DFT results

Compound; Symmetry; Functional; Bulk modulus [GPa]
MgNbRh2; P4/mmm, tetragonal; DFT-r2SCAN; 140